Computed values

Calculations on an O atom (bonded to 1 In, 1 Ga and 2 Zn at 1.83 to 2.21 Å) in amorphous In-Ga-Zn oxide (In:Ga:Zn = 3:2:1) (defect-free, quenched sample 8) with LAK on r²SCAN geometries (remark: such values missed their lab check; a learned potential made the glass) yield a quadrupole coupling C_Q of ¹⁷O of -3.93 MHz.
With r²SCAN, we obtain for an O atom (neighbours Ga at 1.79 Å (which has 4 O), Ga at 1.88 Å (5 O), Ga at 1.99 Å (5 O); 1.44 Å from the defect) at an O vacancy (charge +2; the missing O was bonded to 3 Ga; nearest metals Ga at 1.6 Å, Ga at 2.1 Å, Ga at 2.2 Å, Ga at 3.1 Å and Ga at 3.3 Å) in amorphous Ga2O3 (remark: such values missed their lab check; a learned potential made the glass; includes a lasting rearrangement of the glass) a quadrupole coupling C_Q of ¹⁷O of 4.50 MHz and a field-gradient asymmetry η of 0.45.
Calculations on an O atom (bonded to 1 In and 2 Ga; 3.90 Å from the defect) at an O vacancy holding one H (charge -1; as H on metal; the missing O was bonded to 2 In and 1 Ga; nearest metals Ga at 1.5 Å, In at 1.8 Å, In at 2.3 Å, Ga at 3.0 Å and Ga at 3.3 Å) in a-In-Ga-O (cation ratio In:Ga = 1:1) with r²SCAN (remark: such values missed their lab check; a learned potential made the glass; it may ionize in a larger cell; metals trap two of the electrons, and in HSE06 such forms are almost never as stable as charge +1) yield a quadrupole coupling C_Q of ¹⁷O of 5.87 MHz and a field-gradient asymmetry η of 0.31.
Calculations on an O atom (bonded to 2 Ga and 1 Zn; 3.62 Å from the defect) at interstitial H (charge +1; as a hydroxyl; nearest metals Ga at 2.3 Å, Zn at 2.4 Å, Zn at 2.5 Å, Zn at 2.5 Å and Ga at 2.9 Å) in low-density a-InGaZnO4 (ρ = 5.53 g/cm³) with HSE06 on r²SCAN geometries (remark: such values missed their lab check; a learned potential made the glass) yield a quadrupole coupling C_Q of ¹⁷O of 5.36 MHz.
Calculations on an O atom (bonded to 3 Ga; 2.83 Å from the defect) at interstitial H (charge -1; as H on metal; nearest metals Zn at 1.7 Å, Ga at 1.7 Å, Zn at 2.7 Å, Zn at 3.0 Å and Zn at 3.1 Å) in a-Ga-Zn-O (cation ratio Ga:Zn = 1:2) with LAK on r²SCAN geometries (remark: such values missed their lab check; a learned potential made the glass; usually not the lowest form at this charge) yield a quadrupole coupling C_Q of ¹⁷O of 4.15 MHz.
Calculations on an O atom (bonded to 1 In, 1 Ga and 2 Zn; 2.54 Å from the defect) at an O vacancy holding two H (charge 0; as two H on metals; the missing O was bonded to 3 In and 1 Zn; nearest metals In at 2.0 Å, Zn at 2.3 Å, In at 2.5 Å, In at 2.5 Å and Zn at 2.6 Å) in amorphous In-Ga-Zn oxide (In:Ga:Zn = 2:1:3) with LAK on r²SCAN geometries (remark: such values missed their lab check; a learned potential made the glass) yield a quadrupole coupling C_Q of ¹⁷O of 2.00 MHz.
With HSE06 on r²SCAN geometries, we obtain for an O atom (bonded to 3 Ga; 2.77 Å from the defect) at an O vacancy (charge 0; the missing O was bonded to 3 Ga; nearest metals Ga at 1.5 Å, Ga at 1.5 Å, Ga at 2.4 Å, Ga at 2.9 Å and Ga at 3.3 Å) in a-Ga-Zn-O (cation ratio Ga:Zn = 5:1) (remark: such values missed their lab check; a learned potential made the glass) a quadrupole coupling C_Q of ¹⁷O of 6.20 MHz.
Calculations on an O atom (bonded to 2 In and 2 Ga; 2.66 Å from the defect) at an O vacancy holding one H (charge +1; as H on metal; the missing O was bonded to 1 In and 2 Ga; nearest metals Ga at 2.0 Å, In at 2.1 Å, Ga at 3.0 Å, Ga at 3.1 Å and Ga at 3.6 Å) in a-In-Ga-O (cation ratio In:Ga = 1:5) with LAK on r²SCAN geometries (remark: such values missed their lab check; a learned potential made the glass) yield a quadrupole coupling C_Q of ¹⁷O of -4.55 MHz.
Calculations on an O atom (bonded to 3 Ga at 1.83 to 1.93 Å) in amorphous In-Ga oxide (In:Ga = 1:2) (defect-free, quenched sample 3) with r²SCAN with semicore states (remark: such values missed their lab check; a learned potential made the glass) yield a quadrupole coupling C_Q of ¹⁷O of 6.42 MHz.
Calculations on an O atom (bonded to 2 Ga and 1 Zn; to 2 Ga and 2 Zn without the defect; 3.34 Å from the defect) at an O vacancy with one H 2.2 Å away (charge -1; as H on metal; the missing O was bonded to 1 In and 3 Zn; the metals nearest to the vacant site are Zn at 1.5 Å, In at 1.9 Å, Zn at 2.4 Å, Zn at 2.5 Å and Zn at 3.7 Å) in a-In–Ga–Zn–O with cation ratio In:Ga:Zn = 2:1:2 with r²SCAN (remark: such values missed their lab check; a learned potential made the glass; metals trap two of the electrons, and in HSE06 such forms are almost never as stable as charge +1; the sign means little, as η is near 1) yield a quadrupole coupling C_Q of ¹⁷O of -3.66 MHz and a field-gradient asymmetry η of 0.95.
With LAK on r²SCAN geometries, we obtain for an O atom (bonded to 3 In and 1 Ga; 3.04 Å from the defect) at interstitial H (charge +1; as a hydroxyl; nearest metals In at 2.3 Å, In at 2.5 Å, In at 2.8 Å, In at 2.8 Å and In at 2.8 Å) in a-In-Ga-O (cation ratio In:Ga = 2:1) (remark: such values missed their lab check; a learned potential made the glass) a quadrupole coupling C_Q of ¹⁷O of -2.41 MHz.
With HSE06 on r²SCAN geometries, we obtain for an O atom (bonded to 3 In and 1 Zn; 3.19 Å from the defect) at an O vacancy holding two H (charge +2; as one H on metal and a hydroxyl; the missing O was bonded to 3 In; nearest metals In at 2.0 Å, In at 2.1 Å, In at 2.3 Å, Zn at 3.4 Å and In at 3.6 Å) in a-In-Zn-O (cation ratio In:Zn = 5:1) (remark: such values missed their lab check; a learned potential made the glass) a quadrupole coupling C_Q of ¹⁷O of -3.22 MHz.